{"compound": "bare Ru(0001)", "system": "reaction MoO2Cl2 → MoO2Cl* + Cl* at a full inhibitor layer of butylphosphonic acid (bound by BuPO3H2 → PC4H10O3* + ½ H2; 5.7 per nm²), 1.57 nm² cell", "method": "optB88-vdW//r²SCAN+rVV10", "remark": "not checked against measurements; an inhibitor lifts off the surface, over an unknown barrier; includes a rearrangement of the surface; the inhibitors move aside, over an unknown barrier; the reference layer relaxed to a lower form; the top may be a constrained point on the way into the layer", "apparent barrier (transition state vs. separated reactants) [eV]": -0.26}